* bare Ru(0001) versus methylated amorphous SiO2 (a model of SiOCH), with 2.8 Si-CH3 and 1.4 OH per nm², initial uptake of bis(2,4-dimethylpentadienyl)ruthenium after the inhibitor acetylacetone (enol) (100 Pa; a layer with a one-molecule gap in each cell wherever it stays), precursor at 10 Pa: transition-state theory on r²SCAN+rVV10 (no better than guessing on published processes) (remark: this method missed its lab check on sticking probabilities; first steps on ideal surfaces, not a film's selectivity; one patch of a glass that a learned potential made; the slab may have a lower form; this approach missed its lab check on selectivity; uptake on Ru(0001) may be too high; uptake on SiOCH may be too low) log10 of the uptake rate on Ru(0001) over that on SiOCH (150 °C) 10.4, log10 of the uptake rate on Ru(0001) over that on SiOCH (250 °C) 8.1, log10 of the uptake rate on Ru(0001) over that on SiOCH (350 °C) 6.5